DFT results

1. cubic Sc6Al2C (Fm-3m, cubic): r2SCAN Im ε_inter at ħω = 0.5 eV 46, Im ε_inter at ħω = 0.75 eV 25, Im ε_inter at ħω = 1 eV 17, Im ε_inter at ħω = 1.25 eV 25, Im ε_inter at ħω = 1.5 eV 20, Im ε_inter at ħω = 2 eV 15
2. monoclinic NiGa2Cl8 (C2/c, monoclinic): r2SCAN+U+rVV10 m_e*[010] 11 m_e
3. C16H10Br2F4N6O2 (P-1): r2SCAN+rVV10 electron density-of-states effective mass 3.4 m_e, conduction band effective density of states N_c at 300 K 1.6e+20 per cm³, energy difference between the first and second conduction bands 0.15 eV, effective hole mass 4.6 m_e, hole DOS mass m_dh 7.2 m_e, effective density of states in the valence band at 300 K 4.8e+20 per cm³
4. hexagonal Ti3Ni2RhGa3 (P-62m, hexagonal): r2SCAN E_form -0.64 eV atom⁻¹
5. hexagonal Zr3NiCuAuAl3 (P-6, hexagonal): r2SCAN L* value 78, a* 0.00, CIE b* 2, chroma C* 2
6. orthorhombic LaMnN2 (Pmmn, orthorhombic): r2SCAN electron effective mass 0.57 m_e
7. Y2TaIr3 (P63/mmc): r2SCAN V_zz at the Y nucleus 3.30 ×10²¹ V/m², η_Q(Y) 0.00, V_zz at the Ta nucleus -29.3 ×10²¹ V/m², η_Q(Ta) 0.00, absolute value of the nuclear quadrupole coupling constant of tantalum 2248 MHz, highest nuclear quadrupole resonance frequency of tantalum 482 MHz
8. AuSnAs2 (C2/m): r2SCAN (remark: metallic, and in good metals electrons carry most of the heat) Pugh ratio (K/G) 2.01, longitudinal wave velocity 3.59 km/s, shear wave velocity 1.96 km/s, mean acoustic wave velocity 2.19 km/s, Θ_D 231 K, minimal lattice thermal conductivity (k_min) 0.52 W/mK